First-principles data

Task: estimate the DFT (r2SCAN) result for CuBS2 (P21).
Answer: enthalpy of formation -0.40 eV/atom

Task: estimate the DFT-LDA result for TiSi3VC5 (P3m1) (remark: doubtful: it includes the strain energy of another functional's geometry).
Answer: enthalpy of formation -0.08 eV/atom

Task: estimate the GAM result for Sr5PbS6 (P-31m).
Answer: enthalpy of formation -1.52 eV/atom

Task: estimate the PET-OMAD-S (machine-learned potential) result for Zr5Zn2C3 (R-3m).
Answer: enthalpy of formation -0.67 eV/atom